Computed values

Compound  Symmetry  Case  Method  Remark  Result
IGZO  P2/m  manganese replacing gallium (MnGa), ordered cation arrangement, most stable geometry at each charge q  HSE06  the supercell may bias an open shell's anisotropy; not checked against measurements  ε(+1/0) − E_VBM at ΔV/V = -1.5% (hydrostatic) 1.063 eV; ε(+1/0) − E_VBM at ΔV/V = +1.5% (hydrostatic) 1.068 eV; ε(+1/0) − E_VBM at -2% biaxial (001) strain 1.301 eV; ε(+1/0) − E_VBM at +2% biaxial (001) strain 0.877 eV; (+1/0) charge transition level above the VBM at -1% strain under uniaxial stress along [100] 1.116 eV; (+1/0) charge transition level above the VBM at +1% strain under uniaxial stress along [100] 1.018 eV
FE Hf0.5Zr0.5O2(001) (Pca2_1) between Si-terminated MoSi2(001) plates with no voltage across them  -  8 cation planes thick, ordered alloy, tetragonal MoSi2 strained to fit the film, abrupt single-domain model, polarization counted from cubic fluorite, planes counted from the interface that the polarization points away from  r2SCAN+rVV10  not checked against measurements  local density of states at the Fermi energy in cation plane 1 0.059 per eV per cation; local density of states at the Fermi energy in cation plane 2 0.0023 per eV per cation; local density of states at the Fermi energy in cation plane 3 0.00016 per eV per cation; local density of states at the Fermi energy in cation plane 4 1.4e-05 per eV per cation; local density of states at the Fermi energy in cation plane 5 3.2e-05 per eV per cation; local density of states at the Fermi energy in cation plane 6 0.00039 per eV per cation
high-pressure monoclinic niobium trisulfide  -  r2SCAN-relaxed structure, b < a < c  HSE06  without dispersion, so weakly bound layers or chains may lie too far apart  resistivity × mean free path (constant MFP, based on direction-averaged conductivity) 67.0 ×10⁻¹⁶ Ω m²
interstitial H in amorphous Ga2O3  -  180-atom sample no. 1  r2SCAN  a learned potential made the glass; the activation energy is too high, to judge by measurements  activation energy for long-range migration out of the deepest trap site, charge +1 1.37 eV
Ru(0001) with 6.0 Cl per nm² on its terrace  -  etch step *RuOCl + *Cl → RuOCl2(g) (the Ru is an adatom, and takes Cl from the terrace), 1.01 nm² cell  RPBE//r2SCAN+rVV10  not checked against measurements; a higher saddle may lie on the way; its electronic state is in doubt; the open-shell product is less sure; the saddle may be that of another motion  maximum energy climb along the path through desorption, from any state to a later one 2.18 eV
4H-silicon carbide  -  complex formed by oxygen in an interstitial position and aluminum replacing silicon (O_i–Al_Si), 4H polytype, charge 0, spin 1/2, on the quasi-cubic site of Si, about Cs symmetry, nucleus: C with 3 Si at 1.86 to 1.88 Å and 1 Al at 1.97 Å, 3.07 Å from the atom with the most spin  PBEsol on HSE06 geometries  -  A_iso(¹³C) 30.4 MHz; anisotropic ¹³C HFC A_aniso (A∥ = A_iso + 2A_aniso) 6.00 MHz; ∫(ρ↑ − ρ↓) dV over the atom's Voronoi cell 0.062 electrons
silanol-terminated SiO2 (α-cristobalite, (101) face) with 4.9 single ≡Si–OH sites per nm²  -  O atom (in C9H17HfN2O3; bonded to 2 O) of the adsorbed product of the step O-Hf(C5H5)(NMe2)2* + O3 → O-Hf(C5H5)(NMe2)(NMeCH2-OOOH)* (earlier: HfCp(NMe2)3 binds at O-H and loses NMe2 as HNMe2), adsorption density 0.61 nm⁻²  HSE06 ΔSCF on r2SCAN+rVV10 geometries  not checked against measurements; the product may have lower forms; less sure, as electrons probably drifted into a level that the hole pulls down  core-level O 1s binding-energy shift (relative to O bonded to 2 O in gaseous O3) -6.66 eV
the aqueous equilibrium [Ni(H2O)6]²⁺ + C6H4NO2⁻ ⇌ [Ni(C6H4NO2)(H2O)4]⁺ + 2 H2O  -  ligand, in any protonation state: picolinate  r2SCAN-D4/SMD//B3LYP-D4 with no outer waters  the same calculation in ωB97M-V/SMD missed its lab check; the method's mean absolute error on like measurements is 8.8 log units  log10 of the association constant at 25 °C 14.5
NH2/OH/NH-terminated amorphous Si2N2O (1.7, 3.4 and 3.4 groups/nm², respectively)  -  band of the rock of NH2 bonded to Si (mixed with the bend of OH bonded to Si; the lower in wavenumber of 2 such; one mode per cell), A_cell = 1.2 nm²  PBEsol  not checked against measurements; one small patch, and a learned potential made the glass  IR intensity per cell with the field normal to the surface 16 km/mol
Ge4Se3S  P-1  carbon replacing selenium (CSe), chemically ordered alloy, 2i site, 3 Ge neighbors, mean bond length 2.57 Å  DD-RSH-CAM  -  minimum C–Ge interatomic distance in charge state 0 1.82 Å; off-center distance of the C dopant, charge state 0 0.50 Å; minimum C–Ge interatomic distance in charge state -1 2.01 Å; off-center distance of the C dopant, charge state -1 0.33 Å; minimum C–Ge interatomic distance in charge state -2 2.02 Å; off-center distance of the C dopant, charge state -2 0.32 Å
(Lu + Ta)-doped rutile TiO2 (8-f.u. cell, Ti sites substituted with 1 Lu and 1 Ta)  -  lowest in energy of the arrangements tried, relaxed to σ_ij = 0, Cm space group  r2SCAN+rVV10  not checked against measurements  largest deviation of O from its ideal lattice site 0.20 Å
solid Hf(C16H36N4P2)(Me)2 (C16H36N4P2 has SMILES CC(C)(C)[N-]P1N(C(C)(C)C)P([N-]C(C)(C)C)N1C(C)(C)C)  -  molecular crystal, space group P212121, 4 formula units per primitive cell, an ordered model of a disordered crystal  rev-vdW-DF2  -  mass per unit volume 1.526 g/cm³; shortest lattice parameter 9.790 Å; second-longest unit-cell edge 14.994 Å; largest of the lattice parameters a, b and c 16.453 Å